DFT (r2SCAN) gives Cs3P2BrCl8 in C2/m a mean atomic volume of 30.9 Å³ per atom.